Calculated properties

- CrFePtNi (Pmm2): r2SCAN meta-GGA formation energy from the elements -0.17 eV per atom